## NiFe2Mn2 in I4mm
r2SCAN meta-GGA results
remark: without LO-TO splitting
highest Γ-point phonon frequency: 302 1/cm